{"formula": "Pbcn ZrO2 (111) slab in vacuum (5 cation layers)", "case": "indices referred to a 5.0 × 5.6 × 5.2 Å cell, in-plane lattice parameters optimized, as-cut areas used, clean surfaces", "xc": "r²SCAN+rVV10", "remark": "not checked against measurements", "energy of the parent bulk crystal relative to the bulk monoclinic (P21/c) phase [meV per cation]": 142.5}
{"formula": "SiHI2_ad → SiI2_ad + H_ad on PtSi (011) (Si-terminated, axes b < a < c)", "xc": "harmonic transition-state theory on rev-vdW-DF2", "remark": "this method missed its lab check on barriers", "log10(kf/s⁻¹) at 200 °C": 8.8, "log10(kf/s⁻¹) at 300 °C": 9.5, "log10(kf/s⁻¹) at 400 °C": 10.1, "log10 kb (s⁻¹ per site, unit coverages) at 300 °C": 5.9}